Calculated properties

NaIn₄Se₅ in I4/m, tetragonal was studied in r2SCAN with the coupling to phonons, where its r2SCAN Sommerfeld coefficient equals 14.47 mJ/(mol K²).
Zr₅Si₄ in P4₁2₁2, tetragonal was studied in r2SCAN with the coupling to phonons, where its r2SCAN Sommerfeld coefficient equals 15.44 mJ/(mol K²).
TmTa₅B₁₂ in R-3m, rhombohedral was studied in r2SCAN with the coupling to phonons, where its r2SCAN Sommerfeld coefficient equals 16.47 mJ/(mol K²).
Ti₂VAl₅B₁₆ in P6/mmm, hexagonal was studied in r2SCAN with the coupling to phonons, where its r2SCAN Sommerfeld coefficient equals 14.92 mJ/(mol K²).
Na₅C₄S₂ in Cmcm, orthorhombic was studied in r2SCAN with the coupling to phonons, where its r2SCAN Sommerfeld coefficient equals 4.85 mJ/(mol K²).
ScMoC₂ in P6₃/mmc, hexagonal was studied in r2SCAN with the coupling to phonons, where its r2SCAN Sommerfeld coefficient equals 27.51 mJ/(mol K²).
ZrTc4Ge3 in Im-3m was studied in r2SCAN with the coupling to phonons, where its r2SCAN Sommerfeld coefficient equals 19.77 mJ/(mol K²).
Hf₆BC₅ in C2/m, monoclinic was studied in r2SCAN with the coupling to phonons, where its r2SCAN Sommerfeld coefficient equals 7.47 mJ/(mol K²).
TiNb₂C₃ in P-3m1, trigonal was studied in r2SCAN with the coupling to phonons, where its r2SCAN Sommerfeld coefficient equals 7.78 mJ/(mol K²).
Within r2SCAN with the coupling to phonons, DyPtIn in P-62m, hexagonal is found to have a r2SCAN Sommerfeld coefficient of 11.46 mJ/(mol K²).
Within r2SCAN with the coupling to phonons, Cu₄Sn₃Ge in P-6m2, hexagonal is found to have a r2SCAN Sommerfeld coefficient of 8.70 mJ/(mol K²).
Within r2SCAN with the coupling to phonons, Zr5N4 in I4/m is found to have a r2SCAN Sommerfeld coefficient of 20.02 mJ/(mol K²).
Within r2SCAN with the coupling to phonons, ZrGe₃ in Cmcm, orthorhombic is found to have a r2SCAN Sommerfeld coefficient of 3.50 mJ/(mol K²).
Within r2SCAN with the coupling to phonons, LiLaMg₂ in F-43m, cubic is found to have a r2SCAN Sommerfeld coefficient of 3.20 mJ/(mol K²).
Within r2SCAN with the coupling to phonons, WRhPd in Imm2, orthorhombic is found to have a r2SCAN Sommerfeld coefficient of 5.93 mJ/(mol K²).
Within r2SCAN with the coupling to phonons, ScHf3N4 in R-3m is found to have a r2SCAN Sommerfeld coefficient of 8.61 mJ/(mol K²).